rev-vdW-DF2 run on cyclo[C(CH2)CHCHCHCH]* → cyclo[C(CH)CHCHCHCH]* + H* on Ru(0001) (remark: not checked against measurements) finished: reaction energy (each species adsorbed separately) = 0.16 eV
r2SCAN+rVV10//rev-vdW-DF2 run on the reaction CHCHCHCHCHCHCCH* + O* → CHCHCHCHCHCHCC* + OH* on Cu(111) (remark: not checked against measurements) finished: reaction energy (each species adsorbed separately) = -0.37 eV
optB88-vdW//rev-vdW-DF2 run on cyclo[CH2CH2CH2CH2CH2]* → cyclo[CH2CH2CH2CH2CH]* + H* on Mo(111) (remark: not checked against measurements) finished: reaction energy (each species adsorbed separately) = -0.27 eV
RPBE//rev-vdW-DF2 run on CH3N(ads) → CH3(ads) + N(ads) on Si-terminated C54-phase TiSi2(111) (remark: not checked against measurements) finished: reaction energy (each species adsorbed separately) = -0.34 eV
rev-vdW-DF2 run on reaction Ir(CH2CHCHCH2)(Cp)* + H* → Ir(CH2CHCHCH2)* + CpH* on Ir(211) (remark: this method puts whole depositions too far uphill) finished: reaction energy (each species adsorbed separately) = -1.53 eV
ωB97M-V//r2SCAN+rVV10 with a CCSD(T) cluster correction run on methylated amorphous SiO2 (a model of SiOCH), with 2.8 Si-CH3 and 1.4 OH per nm², reaction O-H* + SiMe2Cl2 → O-SiMe2Cl* + HCl (SiMe2Cl2 = dichlorodimethylsilane), 1.45 nm² cell (remark: not checked against measurements; one patch of a glass that a learned potential made; the slab may have a lower form) finished: reaction energy (from the separated reactants to the adsorbed products) = -0.83 eV, reaction energy (from the separated reactants to the separated products) = -0.53 eV, desorption energy of the gaseous product = 0.30 eV
optB88-vdW//rev-vdW-DF2 run on decomposition of chemisorbed or physisorbed Ti(CH3) to surface-bound Ti(CH2) and H on N/Ti-terminated TiN(100) (remark: this method puts whole depositions too far uphill) finished: reaction energy (each species adsorbed separately) = 0.76 eV
RPBE//rev-vdW-DF2 run on ligand-loss step on Al/Sc-terminated Al3Sc(111) (Sc(CH3CH(CH2)CH3)I2* → ScI2* + CH3CH(CH2)CH3*) (remark: this method puts whole depositions too far uphill) finished: reaction energy (each species adsorbed separately) = 0.25 eV